| Compound | Case | Theory | Remark | Mo 3d5/2 core-level binding energy (CLBE, Fermi-level reference, aligned to one measured peak) [eV] | Mo 3d5/2 binding energy shift relative to the substrate peak [eV] | Initial-state contribution to the Mo 3d5/2 core-level shift relative to the substrate peak [eV] | Final-state term of ΔE_B(Mo 3d5/2) relative to the substrate peak [eV] |
|---|---|---|---|---|---|---|---|
| (110) surface of molybdenum with a 2×1 superstructure of oxygen in threefold hollows at half-monolayer coverage | surface Mo atom (bonded to O and 10 Mo, and to S of the adsorbate; 1.1 Å below the adsorbate-free surface's top heavy atom) beside intact adsorbed MeSH, θ = 0.89 nm⁻² | r2SCAN ΔSCF on r2SCAN+rVV10 geometries | its lab check passed, but had no case like this; at best metastable, as a reacted form is lower | 228.09 | 0.19 | 0.34 | -0.15 |